DFT results

1. monoclinic ZrO2 (P21/c, #14), Nb–Si complex (NbZr–SiZr), charge 0, spin 1/2, about C1 symmetry, nucleus: Zr with 7 O at 2.03 to 2.31 Å, 3.94 Å from the atom with the most spin: PBEsol on HSE06 geometries (remark: hardly checked against measurements for such a metal; the isotropic part is numerically unsure by about 3 MHz; the isotropic part lacks core polarization) ⁹¹Zr isotropic hyperfine coupling constant -7.71 MHz